compound & space group & system & theory & remark & result & experiment \\
\hline
Y6Ru8BiSb & P2/m & - & MS-B86bl & - & ΔE_f -0.23 eV/atom & - \\
Ti3MoPt(001) surface & Cmcm & 6.6 Å slab & LDA & - & near-Fermi-level density of states (DOS, window half-width ≈ 0.2 eV) 0.991 states/eV per atom & - \\
Ba2SrPd9 & C2/m & - & r2SCAN+SOC & - & near-Fermi-level density of states (DOS, window half-width ≈ 0.4 eV) 0.646 states/eV per atom & - \\
Fe6Co(11-20) surface & R-3 & 10.5 Å slab & PBEsol & - & WF 4.45 eV & - \\
YScIn2N4 & P4mm & - & HSE06 & - & ΔE_f -0.81 eV/atom & - \\
ScZr2Al & P4/mmm & neutral interstitial N atom, calculated in a cell of 32 atoms & HSE06 & - & near-Fermi-level density of states (DOS, window half-width ≈ 0.4 eV) 0.761 states/eV per atom & - \\
BeZnSe2 & Pmc2_1 & - & HSE06 & - & theoretical largest energy gap near the Fermi level 3.415 eV; theoretical energy gap between occupied and unoccupied states 3.415 eV & - \\
ScHfAg(010) surface & Pnma & 9.5 Å slab & WC & - & theoretical band gap 0.00 eV & - \\
CrPd4(110) surface & I4/m & 12.9 Å slab & r2SCAN & not the ground state & average nearest-neighbour interatomic distance 2.690 Å; film thickness measured between the outermost atomic centers 11.88 Å; shortest interatomic distance 2.639 Å & - \\
BaAg2SiSTe3 & Cm & Ge substituting for Si, 1 in 4 & PBEsol & - & substitution energy 0.38 eV & - \\
Hf2VS2Se4 & Cm & sheet, 2-layer-thick film & vdW-DF2 & - & near-Fermi-level density of states (DOS, window half-width ≈ 0.2 eV) 0.460 states/eV per atom; near-E_F spin polarization 83.46 %; highest spin magnetic moment among all atomic sites 1.181 μB & - \\
SrCa2Zn2Si2(11-20) surface & R-3m & 8.3 Å slab & r2SCAN+SOC & doubtful: it includes the strain energy of another functional's geometry & surface formation energy 0.96 J/m2 & - \\
CsKSiH6(110) surface & F-43m & 8.6 Å slab & PBEsol+D3(BJ) & - & E_vac − E_CBM 1.91 eV & - \\
In2Ga6Se7S & - & Te-for-Se substitution (site 1 of 7) in a sheet, 1/14 substitution & PBEsol+D3(BJ) & - & valence band maximum below the vacuum level 5.52 eV & - \\
ScCu2Al3 & P6/mmm & neutral vacancy on the Cu sublattice, 36-atom simulation cell, with respect to the elemental phases & r2SCAN & - & E_f 0.80 eV & - \\
V6Mo2Mn & C2/m & (010) surface, 8.5 Å film & PBEsol & - & surface formation energy 2.92 J/m2 & - \\
magnesium titanium trioxide & P-1 & - & WC & doubtful: it includes the strain energy of another functional's geometry & ΔE_f -2.93 eV/atom & MgTiO3 (geikielite, rhombohedral, R-3): formation enthalpy -3.2601 eV/atom (298 K) \\
Ta3Ir & Pm-3n & - & r2SCAN & - & mean atomic volume 17.0 Å^3/atom & - \\
Zr5NO2 & C2/c & - & r2SCAN+rVV10 & - & mean atomic volume 14.9 Å^3/atom & - \\
ZrPtSSe3 & Cm & sheet, 2 layers & r2SCAN+rVV10 & doubtful & valence band maximum below the vacuum level 5.40 eV & - \\
indium antimony telluride(100) surface & Immm & 4.3 Å slab & r2SCAN & doubtful & near-Fermi-level density of states (DOS, window half-width ≈ 0.2 eV) 0.501 states/eV per atom & - \\
SrYGa & P4/nmm & neutral antisite Y on the Sr sublattice, 24-atom simulation cell, with respect to the elemental phases & HSE06 & doubtful: it includes the strain energy of another functional's geometry & E_f 0.39 eV & - \\
Al2Si2O7 & P2_1/c & - & MS0 & doubtful: it includes the strain energy of another functional's geometry & ΔE_f -3.06 eV/atom & Al2Si2O7 (metakaolinite): formation enthalpy -792.7 kcal/mol (298 K) \\
Pd3As2 & Ibam & - & PET-MAD-S 1.6 (machine-learned potential) & - & bulk elastic modulus 136 GPa & - \\
Ti5Nb & Amm2 & (010) surface, 4.9 Å film & PBEsol & - & near-Fermi-level density of states (DOS, window half-width ≈ 0.2 eV) 1.631 states/eV per atom & - \\
ordered BaMg0.75Cd0.25 & Im-3m & - & PBEsol & - & density 3.990 g/cm³; average nearest-neighbour interatomic distance 3.675 Å; lattice parameter a 8.488 Å; mean nearest-neighbour (NN) distance of magnesium for a coordination number of 8 3.675 Å; mean nearest-neighbour (NN) distance of cadmium for a coordination number of 8 3.675 Å & - \\
RuPdGaAl & Pmmm & Hg-for-Ga substitution, 1/8 substitution & r2SCAN+SOC & - & near-Fermi-level density of states (DOS, window half-width ≈ 0.4 eV) 0.267 states/eV per atom & - \\
β-diplatinum silicide & - & Al-for-Pt substitution (11-fold site), 8.33% Al substitution & r2SCAN & - & near-Fermi-level density of states (DOS, window half-width ≈ 0.4 eV) 0.202 states/eV per atom & - \\
Ba3Au3Ag2 & Cmcm & - & HSE06 & doubtful: it includes the strain energy of another functional's geometry & ΔE_f -0.55 eV/atom & - \\
ordered Zr0.5Ti0.5Se2 & C2/m & sheet, 2-layer-thick film & r2SCAN+D3(BJ) & - & cleaving energy 0.41 J/m2 & - \\
Rh & Fm-3m & neutral Rh interstitial, 27-atom cell & PBEsol & - & near-Fermi-level density of states (DOS, window half-width ≈ 0.4 eV) 1.282 states/eV per atom & - \\
Ni5AsTe2 & - & Bi-for-As substitution in a sheet, 1/4 substitution & r2SCAN+rVV10+SOC & - & WF 4.38 eV & - \\